Simulation summary

compound & symmetry & system & method & remark & result \\
\hline
isolated silver adatom on the (0001) surface of titanium subjected to 3% tensile biaxial strain & - & - & RPBE & not checked against measurements & hopping barrier along the easiest diffusion direction 0.043 eV \\
Si substituting for Ru at the Σ3 (112)[1-10] symmetric tilt grain boundary in CsCl-type RuAl & - & 1.15 solute atoms per nm² & DFT-r2SCAN & not checked against measurements & segregation energy relative to the equivalent site in bulk RuAl (negative if bound), most stable site -0.74 eV \\
OsAl & Pm$\bar{3}$m & free-standing [100] NW (diameter 0.83 nm), modeled as a periodic Al$_{6}$Os$_{6}$ cell of 12 atoms & PBEsol on rescaled r2SCAN geometries & not checked against measurements & per-atom excess energy E$_{exc}$ vs. bulk (0 K) 1.203 eV atom⁻¹; effective surface energy γ$_{eff}$ at 0 K (excess energy per nominal area) 2.97 J/m² \\
elementary step Ir(hfac)(CO)$_{2}$* → Ir(hfac)(CO)* + CO* on Si-precovered Ir(111) (7.4 Si/nm²) & - & 1.61 nm² cell, hfac: hexafluoroacetylacetonate & harmonic transition-state theory on r2SCAN+rVV10//rev-vdW-DF2 & the same calculation in rev-vdW-DF2 missed its lab check on clean surfaces' barriers; the surface itself rearranges; the barrier may be too high, as the path starts above the reactants' lowest state; may be too fast, as any rise to the separated fragments isn't counted & log10 of the rate constant of the forward reaction in s⁻¹ at 200 °C -5.3; log10 of the rate constant of the forward reaction in s⁻¹ at 300 °C -1.9; log10 of the rate constant of the forward reaction in s⁻¹ at 400 °C 0.6 \\
tetragonal (P42/nmc) Hf0.5Zr0.5O2 with Mg on 6.25% of the cation sites and compensating vacancies on 3.12% of the O sites & - & clamped to the polar phase's (001) plane at -2% biaxial strain, in its own lowest orientation, one quasi-random Hf15Zr15Mg2O62 cell & r2SCAN+rVV10 & this method missed its lab check & energy referenced to the polar Pca21 film -8.6 meV per formula unit \\
bare (110)-oriented tungsten surface & - & Cl atom (in Cl3Si; bonded to Si, and to W of the surface; one of 2 alike) of the adsorbed product of the step SiCl4 → SiCl3* + Cl*, 0.88 nm⁻² coverage & r2SCAN+rVV10 & the product may have lower forms & r(Cl-Si) 2.20 Å; length of the Cl-W bond to the substrate 2.58 Å; height above the topmost non-hydrogen atom of the adsorbate-free surface 2.7 Å \\
amorphous ZrF$_{4}$ & - & ligand transfer F* + Hhfac → hfac* + HF, which hands hfac to a top Zr atom (originally bonded to 6 F), lateral cell area of 1.39 nm² & RPBE//r2SCAN+rVV10 & r2SCAN+rVV10 missed its lab check on barriers; one site of one small amorphous model; other bonds change too; the saddle may be that of another motion & overall barrier including desorption (largest rise from any state to a later one) 1.28 eV \\
fluorite ceric oxide & - & Re on the Ce site (ReCe) & r2SCAN with HSE06 band edges & - & zero-phonon line (ZPL) for hole capture at q = +2 2.12 eV; reorganisation energy λ for hole capture by a centre of charge +2 0.52 eV; mean energy of the phonons coupled to hole capture by a centre of charge +2 75 meV; classical activation energy for non-radiative capture of a hole by the defect with charge +2 1.24 eV; emission FWHM at 300 K for hole capture in charge state +2 0.49 eV \\
copper & Fm$\bar{3}$m & (111) cleavage with H occupying interstitial sites on the fracture plane, H areal density 2.01 nm⁻², i.e. 1 per 9 in-plane primitive cells, uncharged cell, interlayer spacing 2.06 Å at the cut & PBEsol on rescaled r2SCAN geometries & - & change in relaxed ideal work of fracture per H atom (energy at the new surface minus that in the bulk, negative if embrittling) -0.67 eV; change in relaxed work of separation ΔW$_{sep}$/W$_{sep}$,0 relative to the pure crystal -6.6 % \\
B4 zinc monoxide & - & Al–Sn defect pair (AlZn–SnZn), charge +1, Cs symmetry, local vibrational mode: the 3rd highest of 7 & PBEsol at r2SCAN's lattice & its lab check passed, but had no case like this; the structure may be metastable in r2SCAN & harmonic wavenumber ν̃ 674 cm⁻¹ \\
PtAl2 & Fm-3m & dissolved Ga, rich limits set by the pure elements or spontaneous vacancies, ignoring other compounds & DFT-r2SCAN & this method missed its lab check & Q (V_Al mechanism, equilibrium, Pt-rich, from the most stable site) 1.99 eV; equilibrium activation energy Q for diffusion via Al vacancies in the Al-rich limit, measured from its lowest-energy site 4.52 eV \\
antiferrodistortive strontium titanium trioxide & - & Rh on the Ti site (RhTi), net spin moment: 3 μB for charge +2, 2 μB for charge +1 & HISS & depends on the cell's size; may include a distortion of the host itself; such barriers missed their lab check, and real ones can be far lower & Marcus barrier height for electron trapping at the defect with charge +2 2.01 eV; classical activation energy for hole capture at charge +1, from the CC diagram 0.02 eV; Marcus activation energy for hole capture by the defect in charge state +1 0.03 eV \\